First-principles data

[DFT-PBEsol] tetragonal Tc₂Al (I4/mmm): average DOS within approximately ±0.2 eV of the Fermi level = 0.537 states/eV per atom, avg. Fermi velocity vF = 4.364 10⁵ m/s
[revPBE] rhombohedral TaGe₂Sb (R3m): average DOS within approximately ±0.2 eV of the Fermi level = 0.572 states/eV per atom, avg. Fermi velocity vF = 3.598 10⁵ m/s